{"formula": "F atom in an interstitial site at the Σ5 (310) symmetric tilt grain boundary with tilt axis [001] in fluorite CoSi2", "case": "most favorable interstitial site, 1 solute per 0.89 nm² of boundary", "xc": "r2SCAN meta-GGA", "remark": "not checked against measurements", "segregation energy referenced to an interstitial site in bulk CoSi2 (negative values favor segregation) [eV]": -2.51}
{"formula": "bare bixbyite In2O3(111)", "case": "reaction In* + Htfac(g) → In(tfac)* + H* (on O) (tfac = trifluoroacetylacetonate) at a top In atom (originally bonded to 5 O), 1.78 nm² cell", "xc": "r2SCAN+rVV10", "remark": "not checked against measurements; a state may be metastable", "reaction energy of the ligand uptake step [eV]": -2.27}
{"formula": "Zr(NEtMe)4 adsorbed on bare W(110)", "case": "adsorbed without dissociation, 0.67/nm²", "xc": "vdW-DF2", "shortest bond from adsorbate N to surface W [angstrom]": 2.42}
{"formula": "breaking of the Si–O bond in the SiO2 model compound Si(OSiH3)2F-OSiH3 by HF combined with ethanoic acid under aqueous conditions", "case": "3 more waters included explicitly, 1 mol dm⁻³ etchant with its components already associated, proceeds associatively, not by the lowest path found", "xc": "LC-ωPBE-D3(BJ)/SMD//B3LYP-D4", "remark": "this method missed its lab check", "ΔG‡(25 °C, largest rise from reactants or any earlier minimum) [kJ mol⁻¹]": 54.3}
{"formula": "bare Mo(110)", "case": "C atom (bonded to 2 O and C, and to Mo of the surface) of intact adsorbed tBuCOOH, coverage 0.89 per nm²", "xc": "PBEsol ΔSCF on r2SCAN+rVV10 geometries", "remark": "its lab check passed, but had no case like this", "C 1s XPS peak position on a Fermi-referenced binding-energy scale calibrated with one measured line [eV]": 286.57}
{"formula": "wurtzite gallium mononitride", "case": "Cr in an interstitial position (Cr(i))", "xc": "HSE06 hybrid DFT", "remark": "a lower state may be missing; this method missed its lab check on levels", "zero-phonon transition energy for electron capture by the q = +3 defect [eV]": 1.85, "Franck–Condon relaxation energy on electron trapping by the +3 charge state [eV]": 0.76, "mean energy of the phonons coupled to electron capture by a center of charge +3 [meV]": 73, "lower bound on the electron–phonon coupling strength (Huang–Rhys S) for electron capture at defect charge +3": 10.5, "classical electron capture barrier for charge state +3 [eV]": 0.39, "luminescence peak if a centre of charge +3 captures an electron radiatively [eV]": 1.09}
{"formula": "freestanding HfO2 membrane with (110) faces and 3 cation layers, derived from the centrosymmetric Pbcn polymorph", "case": "indexed with a = 4.9 Å, b = 5.7 Å, c = 5.2 Å, no adsorbates", "xc": "r2SCAN+rVV10", "remark": "not checked against measurements", "tensile (+) or compressive (−) surface stress along the cell's 5.20 Å axis [N/m]": -3.20, "tension-positive surface stress at right angles to the cell's 5.20 Å side [N/m]": -0.62, "absolute in-plane shear surface stress parallel to the 5.20 Å cell edge [N/m]": 0.02}
{"formula": "C2H5(ads) on clean Cu(111)", "case": "adsorbed without dissociation, 1.14/nm²", "xc": "rev-vdW-DF2", "shortest bond from adsorbate C to surface Cu [angstrom]": 2.15}
{"formula": "tetragonal (P42/nmc) HfO2 with uncompensated vacancies on 3.12% of the O sites", "case": "clamped to the polar phase's (001) plane at 0% biaxial strain, in its own lowest orientation, Hf32O62 cell", "xc": "DFT (PBEsol)", "remark": "the same calculation in r2SCAN+rVV10 missed its lab check; the tetragonal cell is distorted, and is tetragonal only on average; functionals disagree widely", "orientationally averaged static dielectric constant, clamped cell": 23.0, "out-of-plane static permittivity at fixed strain, fourfold axis in plane": 24.8, "lowest principal static dielectric constant at constant strain": 20.1, "intermediate principal value of the clamped static dielectric tensor": 23.1, "greatest principal value of the static relative permittivity tensor at zero strain change": 25.7}
{"formula": "gaseous SnH3(SMe)", "xc": "PBE0-D3(BJ)", "Sn-L bond length (L bound through H) [angstrom]": 1.703, "Sn-L bond length (L bound through S) [angstrom]": 2.396, "IAO partial charge of the central Sn atom [e]": 0.67, "q_Bader(Sn), central atom [e]": 1.45}
{"formula": "insertion reaction CuCl + SiCl2 → Cu(SiCl3) in the gas phase", "xc": "ωB97X-D3(BJ)", "Cu–Cl distance in the product (broken bond) [angstrom]": 3.58, "MBO of the broken Cu–Cl bond in the product": 0.04, "distance between the newly bonded Cu and Si atoms in the product [angstrom]": 2.23, "Mayer bond order (MBO) of the newly formed Cu–Si bond in the product": 1.04, "distance between the newly bonded Si and Cl atoms in the product [angstrom]": 2.06, "Mayer bond order (MBO) of the newly formed Si–Cl bond in the product": 1.15}
{"formula": "interstitial O in amorphous In-Ga-Zn oxide (In:Ga:Zn = 1:3:6)", "case": "at a site where it rests at charge 0 as a peroxide ion, with O bonded to Ga at 1.88 Å, Zn at 2.04 Å, and O bonded to Ga at 1.99 Å, Zn at 2.00 Å", "xc": "HSE06 (relaxed in HSE06)", "remark": "a learned potential made the glass; not checked against measurements, and a related check on crystals missed; one site in one model; a lower form of another sort isn't counted", "(0/-) level's depth below the conduction band minimum [eV]": 0.58, "(-/2-) level's depth below the conduction band minimum [eV]": 1.66, "(0/-) level relative to the valence band maximum [eV]": 2.09, "(-/2-) level relative to the valence band maximum [eV]": 1.01}
{"formula": "clean (001) face of WO3 in the monoclinic phase", "case": "surface O atom (bonded to 2 W; 1.8 Å below the surface's top heavy atom; one of 8 alike)", "xc": "r2SCAN on r2SCAN+rVV10 geometries", "Bader charge on O in the ground state [e]": -1.08, "Q_Bader of O (final state, incl. core-hole charge) [e]": -0.70}
{"formula": "the reaction CH3CH2CHC* → CH3CHCHC* + H* on Al-terminated θ-CuAl2(001)", "xc": "optB88-vdW//rev-vdW-DF2", "remark": "not checked against measurements", "ΔrE for separately adsorbed species [eV]": 0.13}
{"formula": "layered hexagonal (held flat) Al0.67Sc0.33N with Ga on 8.33% of the cation sites", "case": "clamped to the wurtzite phase's (0001) plane at -3% biaxial strain, one quasi-random Al28Sc16Ga4N48 cell", "xc": "HSE06 on r2SCAN+rVV10 geometries", "remark": "this method missed its lab check", "calculated bandgap energy (counting any defect levels) [eV]": 2.88}
{"formula": "fluorine-terminated m-ZrO2(-111) with a F surface density of 18.0 nm⁻²", "case": "top Zr atom (originally bonded to already come out onto the surface, 6.4 Å from its site, and has 6 F) carrying 3 Br (the surface has 3 F fewer), surface: rebuilt, cell area: 1.33 nm²", "xc": "r2SCAN+rVV10", "remark": "a state may be metastable; the surface has many rebuilt forms, and lower ones may exist; the surface is metastable, as it has a lower form", "atomic charge of Zr from Bader analysis [e]": 2.44, "total ligand charge from Bader analysis [e]": -1.64, "distance the Zr atom is displaced outwards [angstrom]": 0.02, "shortest Zr–surface bond length [angstrom]": 2.20, "number of remaining Zr–surface bonds": 3}
{"formula": "diamond cubic elemental silicon", "sg": "Fd-3m", "case": "F–Au defect pair (F(i)–Au(Si)), charge state 0, C1 symmetry", "xc": "PBEsol at r2SCAN's lattice", "remark": "the ground state's spin is unsure; further local modes may be missing", "F–Si bond length at the defect (64-site supercell, single k-point) [angstrom]": 1.640}
{"formula": "Zr4Al3", "sg": "P6/mmm", "case": "paired Zr and Al vacancies", "xc": "r2SCAN meta-GGA", "remark": "this method missed its lab check on diffusion in compounds; uses lower magnetic states in which it wasn't relaxed", "basal-plane migration energy [eV]": 1.66, "activation enthalpy of diffusion perpendicular to c, ΔHf + ΔHm, at stoichiometry and 300 °C [eV]": 5.85, "diffusion barrier within the basal plane with the lowest metastable state along the pathway as the energy zero [eV]": 1.48}
{"formula": "AlMe2Cl adsorbed on bare 4H-SiC(11-20)", "case": "adsorbed without dissociation, 0.93/nm²", "xc": "RPA@PBEsol//r2SCAN+rVV10", "remark": "not checked against measurements; counts from the monomer, though the vapour can be largely dimers", "adsorption energy E_ads (negative = exothermic) [eV]": -3.08}
{"formula": "gaseous SiCl3(NSi2H6)⁻", "case": "doublet, anion of: trichloro(disilylamino)silane", "xc": "ωB97X-D3(BJ)", "Hirshfeld partial charge on the central silicon atom [e]": 0.22, "least positive Hirshfeld charge at a single Cl center [e]": -0.28, "most positive stockholder (Hirshfeld) charge of any Cl atom [e]": -0.22, "Hirshfeld charge on the disilylamido ligand [e]": -0.45, "Hirshfeld spin population on the central Si atom": 0.54, "lowest spin population on an individual chlorine atom from Hirshfeld analysis": 0.06}
{"formula": "single Sc atom adsorbed on a suspended 2H-WSe2 monolayer", "xc": "dielectric-dependent range-separated hybrid r2SCAN", "remark": "such values missed their lab check", "(2+/+) level relative to the valence band maximum [eV]": 0.37, "(2+/+) level's depth below the conduction band minimum [eV]": 2.21, "vacuum-referenced (+2/+1) charge transition level [eV]": -5.40}
{"formula": "gas-phase dissociative ionization e⁻ + InBr3(thf) → InBr3⁺ + THF + 2 e⁻", "case": "thf: tetrahydrofuran", "xc": "PBE0-D3(BJ)//ωB97X-D3(BJ)", "remark": "not checked against measurements", "thermodynamic threshold (T = 0 K) [eV]": 11.05}
{"formula": "bare Ru(0001)", "case": "bis(cyclopentadienyl)ruthenium adsorbed on a full inhibitor layer of acetic acid (bound by AcOH → C2H3O2* + ½ H2; 7.6 per nm²), less one molecule per cell,, 1.57 nm² cell", "xc": "transition-state theory on rev-vdW-DF2//r2SCAN+rVV10", "remark": "not checked against measurements; with estimated vibrations", "lg(k_des/s⁻¹), molecular desorption, T = 150 °C": 12.9}
{"formula": "aqueous [ZnF(OH)(H2O)3]", "case": "trigonal bipyramidal, singlet", "xc": "B3LYP-D4/C-PCM with no outer waters", "highest vibrational wavenumber in the harmonic approximation [cm^-1]": 3836}
{"formula": "Al–Cl scission step Al(C5H7O2)Cl* → Al(C5H7O2)* + Cl* (C5H7O2 = acetylacetonate) on Al/Rh-terminated RhAl(110)", "case": "acac: acetylacetonate", "xc": "harmonic transition-state theory on rev-vdW-DF2", "remark": "this method missed its lab check on barriers", "lg(k_fwd/s⁻¹) at 200 °C": 9.5, "lg(k_fwd/s⁻¹) at 300 °C": 10.6, "lg(k_fwd/s⁻¹) at 400 °C": 11.3, "log10 of the backward rate constant in site⁻¹ s⁻¹ at 300 °C and unit coverages": 10.3}
{"formula": "a-InGaZnO4 (cooling rate 270 K/ps)", "case": "Ga atom (bonded to 4 O; 3.38 Å from the defect) at an O vacancy holding one H (charge +1; as H on metal; the missing O was bonded to 2 In, 1 Ga and 1 Zn; nearest metals In at 2.0 Å, Zn at 2.2 Å, In at 2.8 Å, Ga at 3.3 Å and Ga at 3.5 Å)", "xc": "r2SCAN meta-GGA", "remark": "such values missed their lab check; a learned potential made the glass; includes a lasting rearrangement of the glass", "quadrupole interaction constant C_Q of the ⁷¹Ga nucleus [MHz]": 26.6, "EFG asymmetry parameter η": 0.24}
{"formula": "θ-tantalum(III) nitride", "sg": "P-6m2", "case": "migration of the Si(Ta)–V(Ta) pair, path: the lowest for long-range travel within one plane", "xc": "RPBE", "remark": "not checked against measurements", "activation barrier for hopping [eV]": 3.32, "migration volume ΔVm = ∂Em/∂P [Å3]": 4.5, "strain derivative of the migration barrier for biaxial strain in the (001) plane (tensile positive) [meV/%]": -178, "minimum strain derivative of the migration barrier over orientations, uniaxial stress along [100] (tensile strain positive) [meV/%]": -94, "maximum strain derivative of the migration barrier over orientations, uniaxial stress along [100] (tensile strain positive) [meV/%]": -2}
{"formula": "oxygen vacancy with incorporated nitrogen near the interface between amorphous HfO2 and the amorphous InGa3Zn2O8 beneath it", "case": "a-InGa3Zn2O8 side of interface 1, d = 6.3 Å", "xc": "HSE06 hybrid DFT", "remark": "one site in one model", "total spin magnetization in charge state +1 [Bohr magnetons]": 0.00, "nearest-neighbor distance of the N atom, to O, charge state +1 [angstrom]": 1.493, "IAO partial charge on N (charge state +1) [e]": -0.51}
{"formula": "gaseous FeI(CO)3⁻", "case": "triplet, anion of: tricarbonyliodoiron", "xc": "ωB97X-D3(BJ)", "remark": "a ground state's spin is unsure", "net atomic charge of iron in the Hirshfeld scheme [e]": -0.10, "net atomic charge of iodine in the Hirshfeld scheme [e]": -0.43, "net Hirshfeld charge of each carbonyl (CO) ligand [e]": -0.16, "Hirshfeld Nα − Nβ for the Fe atom": 1.95, "Hirshfeld Nα − Nβ for the I atom": 0.12, "Hirshfeld spin population on each CO ligand": -0.03}
{"formula": "reaction Ta(CH3)Br4* + H* → TaBr4* + CH4* on Al-terminated Al3Ta(110)", "xc": "rev-vdW-DF2", "remark": "this method puts whole depositions too far uphill", "ΔrE for separately adsorbed species [eV]": -1.47}
{"formula": "gas-phase ion-pair dissociation e⁻ + OsBr2 → OsBr⁺ + Br⁻ + e⁻", "xc": "B2GP-PLYP-D3(BJ)//ωB97X-D3(BJ)", "remark": "not checked against measurements", "thermodynamic threshold (T = 0 K) [eV]": 8.74}
{"formula": "bond cleavage in MoOCl4* forming MoCl4* + O* on Si-terminated tetragonal MoSi2(112) after preadsorption of 12.1 O atoms nm⁻²", "case": "slab cell with a surface area of 1.24 nm²", "xc": "harmonic transition-state theory on r2SCAN+rVV10//rev-vdW-DF2", "remark": "the same calculation in rev-vdW-DF2 missed its lab check on clean surfaces' barriers; the surface itself rearranges; an adsorbed state may be short-lived; it may split as it lands; the layer has a lower arrangement that the search missed; the barrier may be too high, as the path starts above the reactants' lowest state; may include a further rebuilding of the surface; may be too fast, as any rise to the separated fragments isn't counted", "lg(k_fwd/s⁻¹) at 200 °C": -12.8, "lg(k_fwd/s⁻¹) at 300 °C": -8.1, "lg(k_fwd/s⁻¹) at 400 °C": -4.8}